OH-terminated α-cristobalite SiO2(101) with 4.9 single Si-OH groups per nm², band of the Si-O stretch of O bonded to Mo and Si (mixed with the Mo-O stretch of O bonded to Mo and Si; one mode per cell) at the reacting site before the step O-MoCl3(OH)* + H2O → O-MoCl2(OH)2* + HCl (earlier: MoCl5 binds at O-H and loses Cl as HCl, then H2O replaces the grafted group's Cl with OH, releasing HCl), 1.6 nm² cell
functional: DFT-PBEsol
mean length of the bonds involved in the stretch: 1.673 Å